CuMnGaO4 (space group C2/c) was studied in r2SCAN meta-GGA, where its net magnetization equals 0.0 μ_B/atom.

copper aluminum disulfide (space group Pnma, no. 62) was studied in DFT (PBE), where its net magnetization equals 0.0 μ_B/atom.

EuF7P (space group Cm, no. 8) was studied in r2SCAN+rVV10 (remark: the magnetic order is undecided), where its net magnetization equals 0.8 μ_B/atom.

B6CoMn6 (space group Cmmm, no. 65) was studied in r2SCAN meta-GGA (remark: the magnetic order is undecided), where its net magnetization equals 1.2 μ_B/atom.

silver gallium selenide (space group R-3m, no. 166) was studied in DFT (PBE), where its net magnetization equals 0.0 μ_B/atom.

Within r2SCAN+U, F6LiNaNi2 (space group R3, no. 146) is found to have a net magnetization of 0.0 μ_B/atom.

MnWO4 (space group P2/c) was studied in r2SCAN+U, where its net magnetization equals 0.0 μ_B/atom.

Within r2SCAN+rVV10, Cs2I4Ni (space group P4/mmm, no. 123) is found to have a net magnetization of 0.0 μ_B/atom.

BiO6Sr2Ta (space group R3, no. 146) was studied in HSE06 hybrid DFT, where its net magnetization equals 0.0 μ_B/atom.

Within HSE06+D3, BiCsLu2Se6 (space group Cm, no. 8) is found to have a net magnetization of 0.0 μ_B/atom.

Within r2SCAN meta-GGA, BeS2Zn (space group F-43m, no. 216) is found to have a net magnetization of 0.0 μ_B/atom.

Fe2NiO6Sb (space group P1, no. 1) was studied in r2SCAN+U, where its net magnetization equals 0.7 μ_B/atom.

BClMg2N2 (space group Imm2, no. 44) was studied in r2SCAN meta-GGA, where its net magnetization equals 0.0 μ_B/atom.

BaFe2Ge2 (space group I4/mmm, no. 139) was studied in r2SCAN meta-GGA, where its net magnetization equals 0.0 μ_B/atom.

Within r2SCAN meta-GGA, OsSi3Th2 (space group P6/mmm, no. 191) is found to have a net magnetization of 0.0 μ_B/atom.

Within r2SCAN meta-GGA, AuLi2P (space group Cmcm, no. 63) is found to have a net magnetization of 0.0 μ_B/atom.

CrSe2Zn (space group P3m1, no. 156) was studied in r2SCAN meta-GGA, where its net magnetization equals 1.0 μ_B/atom.

As3Cs2 (space group Fmmm, no. 69) was studied in HSEsol, where its net magnetization equals 0.0 μ_B/atom.

ReTcZr (space group R3m, no. 160) was studied in r2SCAN meta-GGA, where its net magnetization equals 0.0 μ_B/atom.

CrH2MnO4 (space group P2_1/c, no. 14) was studied in r2SCAN+U, where its net magnetization equals 0.9 μ_B/atom.

Within HSE06 hybrid DFT, LiF (space group P6422) is found to have a net magnetization of 0.0 μ_B/atom.

Within DFT (PBE), europium carbodiimide (space group R-3m, no. 166) is found to have a net magnetization of 1.8 μ_B/atom.

Within r2SCAN+D4, PBrCl2 (space group Pnma) is found to have a net magnetization of 0.0 μ_B/atom.

B4Ru5Th2 (space group Fmmm, no. 69) was studied in r2SCAN meta-GGA, where its net magnetization equals 0.0 μ_B/atom.

Cu4NiO5 (space group C2) was studied in r2SCAN meta-GGA, where its net magnetization equals 0.0 μ_B/atom.

Within DFT (PBE), Cu2Sc2Si3Ti (space group Cmcm, no. 63) is found to have a net magnetization of 0.0 μ_B/atom.

CsS2Sm (space group R-3m, no. 166) was studied in r2SCAN+rVV10 (remark: 4f moments left out), where its net magnetization equals 0.0 μ_B/atom.

PbSO4 (space group C2/m) was studied in DFT (PBE), where its net magnetization equals 0.0 μ_B/atom.

Within r2SCAN meta-GGA, YSeF (space group I4/m) is found to have a net magnetization of 0.0 μ_B/atom.

Within r2SCAN meta-GGA, LiCoN (space group Pnma) is found to have a net magnetization of 0.0 μ_B/atom.

Cs2CoCrO4 (space group I-4) was studied in r2SCAN+rVV10, where its net magnetization equals 0.1 μ_B/atom.

RbAuO(O2) (space group C2/c) was studied in r2SCAN meta-GGA, where its net magnetization equals 0.0 μ_B/atom.